DFT results

DD-PBE0 on HSE06 geometries gives C on O's site next to Ta on Hf's site in monoclinic HfO2 in P21/c (charge +2, spin 1/2, on the O site with 3 Hf at a mean 2.08 Å, about C1 symmetry, nucleus: Hf with 7 O at 2.04 to 2.30 Å, 3.07 Å from the atom with the most spin) an atomic spin population (Voronoi partitioning) of 0.006 electrons.

PBEsol on HSE06 geometries predicts that Cu on Si's site in 3C-SiC in F-43m (3C polytype, charge 0, spin 3/2, about Td symmetry, nucleus: Si with 4 C at 1.88 to 1.89 Å, 5.34 Å from the atom with the most spin, mean of 12 alike) has an atomic spin population (Voronoi partitioning) of 0.000 electrons.